DFT results

Crystal; Space group; Case; Theory; Remark; Result
Cu2Al3; No. 164; suspended (10-10)-oriented film, 1.84 nm in thickness,, 16 atomic layers, symmetric Al termination; r²SCAN; -; density of states at the Fermi level 0.346 states/(eV atom)
stibnite (Sb2S3); -; Al_Sb, at the 4c position, 5 × S at ⟨d⟩ = 2.70 Å; r²SCAN+rVV10; -; "net atomic charge of Al from Bader analysis, defect charge state 0 2.35 e; net atomic charge of Al from Bader analysis, defect charge state -2 2.36 e"
one Cl atom replacing one O atom in amorphous In-Ga-Zn oxide (In:Ga:Zn atomic ratio 3:2:1); -; first shell of the O site before the defect is introduced: Ga at 1.82 Å, Zn at 1.88 Å, In at 2.14 Å; HSE06; "a learned potential made the glass; not checked against measurements; one site in one model"; Fermi level, counted upwards from the conduction band minimum, at which the ion takes two electrons and parts into a neutral O vacancy and a distant ion (charge +1) 0.49 eV
excess Ir atom dissolved in methylated organosilicate (SiCOH), one –CH3 per Si; -; q = 0 e, averaged over the simulation cells; r²SCAN; "the glass is a bond-switching model; a saddle is unconfirmed"; "Bader charge of iridium (Ir) at the saddle point of the diffusion hop 0.17 e; total magnetisation at the diffusion saddle point 1 Bohr magnetons; minimum Ir–neighbour separation at the saddle point of the migration path 1.56 Å; glass strain energy at the top of the migration barrier 5.48 eV"
amorphous ternary oxide containing indium and gallium in a mole ratio of 1 to 1; -; "O atom (bonded to 3 Ga; 2.84 Å from the defect) at an O vacancy (charge +2; the missing O was bonded to 1 In and 2 Ga; nearest metals Ga at 2.1 Å, In at 2.3 Å, Ga at 2.4 Å, Ga at 3.0 Å and In at 3.5 Å)"; HSE06 on r²SCAN geometries; "such values missed their lab check; a learned potential made the glass"; oxygen-17 quadrupolar coupling C_Q 5.23 MHz
wurtzite Al0.67Sc0.33N with 2.08% Mg and 2.08% Si on the cation sublattice; -; no applied stress, one SQS realization with cell contents Al30Sc16SiMgN48, uniformly poled (one domain); PBEsol; not checked against measurements; "elastic stiffness constant C11 293 GPa; elastic stiffness constant C12 146 GPa; elastic stiffness constant C13 131 GPa; elastic stiffness constant C33 185 GPa; elastic stiffness constant C44 96 GPa"
unpassivated Cu(111) surface; -; reaction Ta(NMe2)5 → Ta(NMe2)4* + NMe2* (dissociative adsorption), surface supercell of 0.88 nm²; r²SCAN+rVV10; crowded by its periodic images; "zero-point energy correction to the activation energy from the adsorbed state -0.03 eV; ZPE correction to the transition state energy, referenced to the separated reactants -0.04 eV"
Ge on Ga's site near the interface of amorphous HfO2 on amorphous InGa3Zn2O8; -; 0.6 Å into the amorphous InGa3Zn2O8 from interface 2, at a site bonded to 4 O, Fermi level at the VBM of amorphous InGa3Zn2O8, against Ge and α-Ga; HSE06; "one site in one model; includes a wider rearrangement of the stack; not converged with the cell's size; a hybrid's energy for a metal is a doubtful reference; not checked against measurements"; E_f (q = +1) -1.72 eV
the reaction Ta((CH3)3CN)(HN(CH3)2)(N(CH3)2)(NH2)* → Ta((CH3)3CN)(N(CH3)2)(NH2)* + HN(CH3)2* on N-terminated ε-TaN(10-11); -; -; optB88-vdW//rev-vdW-DF2; this method puts whole depositions too far uphill; reaction energy with each species adsorbed separately -1.23 eV
gallium substituting for hafnium near the interface of amorphous HfO2 on amorphous InGaZn4O7; -; 6.0 Å deep in the a-HfO2 layer measured from interface 2, bonded to 6 O; TASK; "one site in one model; a metastable level in HSE06; the glass itself may hold the carrier; a charge may be bound only by the small cell; the same calculation in HSE06 missed its lab check"; 0/-1 CTL referenced to the VBM of amorphous InGaZn4O7 0.29 eV
gas-phase intermediate on the protolysis route from PtF6 + HCl to PtClF5 + HF; -; triplet, whose only reacting bonds are the old Pt-F and the new H-F; ωB97X-D3(BJ); -; "entropy minus the summed entropies of the isolated reactants, all at 1 bar and 298 K -99.1 J/(mol K); F–Cl distance for the extra bond between the two reactants 2.46 Å; F-Cl MBO (additional reactant–reactant bond) 0.14; net charge of the first reactant fragment from Hirshfeld population analysis -0.26 e; α minus β electron population on the first reactant's atoms 1.10"
Q³ α-cristobalite SiO2(101) surface (4.9 SiOH nm⁻²); -; band of the Si-O stretch of OH bonded to Si (one mode per cell) at the reacting site after the step O-HfCl3* + MeOH → O-HfCl2(OMe)* + HCl (earlier: HfCl4 binds at O-H and loses Cl as HCl), simulation cell of 1.6 nm²; rev-vdW-DF2; the product may have lower forms; mean internuclear distance r of the bonds taking part in the stretch 1.628 Å
hydroxylated monoclinic HfO2 (-111) facet with 2.3 terminal OH and 2.3 μ-OH groups per nm²; -; "surface Hf atom (bonded to 6 O, and to Si of the adsorbate; 1.8 Å below the adsorbate-free surface's top heavy atom) beside intact adsorbed SiF2, surface concentration Γ = 0.76 nm⁻²"; r²SCAN ΔSCF on r²SCAN+rVV10 geometries; "its lab check passed, but had no case like this; its calibration, in a metal, may not carry over; less sure for a transition metal in a compound"; BE(Hf 4f7/2) relative to E_vac of the surface prior to adsorption (single-line experimental calibration) 21.17 eV
hexagonal La2O3; No. 164; Y_La-H_i, charge 0, spin 1/2, about Cs symmetry, nucleus: Y with 7 O at 2.24 to 2.74 Å, part of the defect, 4.8 Å from the atom with the most spin; PBEsol on HSE06 geometries; this charge is never the stable one; Voronoi spin population of the atom 0.003 electrons
monolayer GaInS2Se in the α-In2Se3 structure (bottom to top: S-Ga-Se-In-S); -; a polar AbBaC stacking with its lattice relaxed independently, compared with the polar form whose tetrahedral metal is at the bottom; LDA; not checked against measurements; relative energy with respect to the polar structure 0.49 meV per 5-atom cell
O-adsorbed NiSi(010) (3.5 atoms/nm² on the bare surface, Pnma setting with b shortest); -; removal of one surface atom as SiO(g), cell area 1.13 nm²; RPBE//r²SCAN+rVV10; "not checked against measurements; a rebuilt layer, which a real surface needn't reach; an upper bound; the starting surface has a lower form"; removal energy of the most easily removed site found, with surface species providing any ligands 3.45 eV
Ge-terminated Si(001)-(2×1), clean apart from the reaction site, with Ge as the top atomic layer; -; "reaction AsH2* → AsH* + H* (decomposition of an adsorbed fragment; the group's H moves to a surface Ge atom that is two bonds from its site, and its As atom bonds to a surface Ge atom that is two bonds from its site) at the two atoms of one dimer (Ge-AsH2 and Ge-H), surface supercell of 2.36 nm²"; r²SCAN+rVV10; "a bare dimer is flat rather than buckled in some state; a state with two lone dangling bonds may have a lower, spin-polarized form"; ZPE contribution to the reaction energy ΔE 0.01 eV
rutile GeO2; No. 136; Pt_Ge, M_tot = 1 μ_B at q = +1, M_tot = 0 μ_B at q = 0; r²SCAN; such values missed their lab check; "effective phonon energy ħΩ in charge state +1, along the +1/0 configuration coordinate 58 meV; relaxation energy in charge state 0, from the equilibrium geometry of charge state +1 0.60 eV; S_HR in charge state 0, from the geometry of charge state +1 7.8; effective phonon energy ħΩ in charge state 0, along the +1/0 configuration coordinate 66 meV; FWHM at 0 K of the luminescence from electron capture by a centre of charge +1 0.53 eV"
bare Ge(100), with buckled dimers (p(2×2)); -; intact adsorbed AlMe3, coverage 0.78 per nm²; r²SCAN on r²SCAN+rVV10 geometries; at best metastable, as a reacted form is lower; ΔE_vac relative to the adsorbate-free surface -0.37 eV
amorphous ternary oxide containing indium and zinc in a mole ratio of 2 to 1; -; "O atom (bonded to 3 In and 1 Zn; 2.34 Å from the defect) at an O vacancy (charge 0; the missing O was bonded to 3 In and 1 Zn; nearest metals Zn at 1.8 Å, In at 1.8 Å, In at 2.5 Å, In at 2.7 Å and Zn at 3.8 Å)"; LAK on r²SCAN geometries; "such values missed their lab check; a learned potential made the glass"; oxygen-17 quadrupolar coupling C_Q -2.06 MHz
wurtzite AlN; No. 186; Hf_Al-Hf_Al, charge -2, atom: Al with 4 N at 1.76 to 1.90 Å, 3.4 Å from the defect; r²SCAN ΔSCF; such values missed their lab check, which had only other elements; "change in aluminum 2p binding energy from its perfect-crystal value -1.54 eV; initial-state contribution to the Al 2p core-level shift relative to the perfect crystal -1.41 eV; final-state term of the Al 2p CLS (referenced to the defect-free bulk) -0.13 eV"
diamond cubic Si; -; As_Si-Se_Si, charge 0, spin 1/2, about C3v symmetry, nucleus: As with 3 Si at 2.38 Å, part of the defect, 4.05 Å from the atom with the most spin; DD-PBE0 on HSE06 geometries; "probably depends on the cell's size; rough, as it's sensitive to the k-mesh; the isotropic part lacks core polarization"; "Fermi contact hyperfine constant of ⁷⁵As 71.2 MHz; ⁷⁵As dipolar hyperfine coupling A_dip (A∥ = A_iso + 2A_dip) 0.45 MHz"
Ni(iPr-amd)2 adsorbed on Al/Ni-terminated NiAl(110) precovered with 8.5 H per nm²; -; 1.64 nm² cell, iPr-amd: N,N'-diisopropylacetamidinate; r²SCAN+rVV10//rev-vdW-DF2; the same calculation in rev-vdW-DF2 missed its lab check on clean surfaces; "binding energy to the surface (negative if bound) -1.57 eV; change in adsorption energy relative to the clean surface (positive = weaker binding) 0.66 eV"
Zn/W-substituted TiO2 with the α-PbO2 crystal structure (1 Ti-site Zn and 1 Ti-site W per 16 f.u.); -; lowest-energy configuration found, zero stress, space group P1; HSE06 on r²SCAN+rVV10 geometries; "not checked against measurements; the α-PbO2-type cell's phonons weren't tested"; computed bandgap 4.00 eV
interstitial N near the interface of SiO2 on Si3N4; -; 1.2 Å into the amorphous SiO2 from interface 1, bonded to 1 N at charge +3, bonded to 3 Si at charge -3, Fermi level at the VBM of amorphous Si3N4, against N2 molecules; HSE06; "one site in one model; includes a wider rearrangement of the stack; the defect moves or rebonds away from this site; not converged with the cell's size; not checked against measurements"; E_f (q = -3) 9.82 eV
CH2OH on Ru(0001) in the presence of preadsorbed Cp (1.9 × 10¹⁴ cm⁻²); -; A = 1.59 nm²; optB88-vdW//rev-vdW-DF2; the same calculation in rev-vdW-DF2 missed its lab check on clean surfaces; formation energy referenced to gas-phase CH4, H2O and H2 0.97 eV
orthorhombic Hf0.5Zr0.5O2(100) on amorphous SiO2; -; "Zr atom (bonded to 6 O at 1.96 to 2.43 Å; 2.6 Å from the defect's centre; 1.5 Å into the orthorhombic Hf0.5Zr0.5O2 from the interface) at an O vacancy with added 2 H (charge +4; 0.4 Å into the amorphous SiO2 from the interface) in a stack"; r²SCAN ΔSCF on HSE06 geometries; "atoms' shifts narrowly missed their lab check; one small model of the interface; the alloy is an ordered stand-in; the passivant doesn't stay bonded at the defect; a final state kept from drawing electrons into an empty level"; change in the same atom's Zr 3d binding energy on introducing the defect 1.28 eV
the aqueous oxidation of the Si-Si bond of SiH2F-SiH3 (a cluster model of silicon) by H2O2 with HCl; -; 3 further explicit waters, etchant at 1 mol/L, its parts already together, one-step oxidation; B3LYP-D4/C-PCM; this method missed its lab check; free-energy increase ΔG at 25 °C between the two states identified by ωB97M-V as setting the barrier 78.8 kJ/mol
alpha-Al2O3; No. 167; Hf_Al-Zn_Al, charge +1, spin 1/2, about C1 symmetry, nucleus: O with 3 Al at 1.84 to 1.94 Å and 1 Zn at 1.91 Å, 3.08 Å from the atom with the most spin; r²SCAN on HSE06 geometries; HSE06, which gave the structure, may spread the hole too far; "quadrupolar coupling constant χ of oxygen-17 2.19 MHz; Voronoi spin population of the atom 0.055 electrons"
RuF5 adsorbed on Ru/Si-terminated CsCl-type RuSi(110) precovered with 7.2 CH3 per nm²; -; 0.97 nm² cell; rev-vdW-DF2; "this method missed its lab check on clean surfaces; the surface itself rearranges; the layer rearranges into a higher form than its reference, and a lower one may exist; an adsorbed state may be short-lived"; change in adsorption energy relative to the clean surface (positive = weaker binding) 1.30 eV
wurtzite GaN; No. 186; Cd_Ga-Cd_Ga, charge -1, spin 1/2, about Cs symmetry, nucleus: N with 3 Ga at 1.90 to 1.92 Å and 1 Cd at 2.17 Å, 3.32 Å from the atom with the most spin; DD-PBE0 on HSE06 geometries; -; "¹⁴N Fermi contact hyperfine constant 7.46 MHz; nitrogen-14 anisotropic hyperfine parameter (A∥ − a)/2 6.10 MHz; Voronoi spin population of the atom 0.116 electrons"
OH⁻-induced splitting of Ge(OH)3-OGe(OH)3 (GeO2 model cluster) at its Ge–O bond under aqueous conditions; -; no extra explicit waters, [etchant] = 1 mol/L, by an associative mechanism; r²SCAN-D4/SMD//B3LYP-D4; "this method missed its lab check; with so few waters the barrier may be far off"; "Gibbs energy of activation at 25 °C taken as the largest increase from the reactants or any preceding minimum 32.6 kJ/mol; log10 of the Eyring rate constant per bond (s⁻¹) at 25 °C and 1 M etchant 7.1"